First-principles data

Within SCAN, ordered CuI0.5Cl0.5 [P-4m2, No. 115] (remark: doubtful: it includes the strain energy of another functional's geometry) is found to have an excess enthalpy over a mechanical mixture of F-43m CuI and F-43m CuCl of 25.37 meV atom⁻¹.